Computed values

compound, symmetry, theory, net magnetic moment [μB per atom]
MnFe₃, "Cmmm, no. 65", PBEsol, 1.80